Calculated properties

At the r²SCAN+rVV10//rev-vdW-DF2 level, Magnéli phase Ti6O11 in P-1 (remark: not checked against measurements; has imaginary modes; its phonons are doubtful; open d shells are described poorly without a U; a lower electronic state may exist) shows a harmonic formation enthalpy at 298 K relative to solid Ti and gaseous O2 at 1 bar of -3.343 eV atom⁻¹. According to r²SCAN+rVV10//rev-vdW-DF2, SiCl4(ads) on CoSi2(111) with Si termination (remark: the same calculation in rev-vdW-DF2 missed its lab check on binding energies) has a Gibbs adsorption energy within the harmonic approximation at 200 °C and 10 Pa of 0.76 eV, a Gibbs adsorption energy within the harmonic approximation at 300 °C and 10 Pa of 0.99 eV and a Gibbs adsorption energy within the harmonic approximation at 400 °C and 10 Pa of 1.21 eV.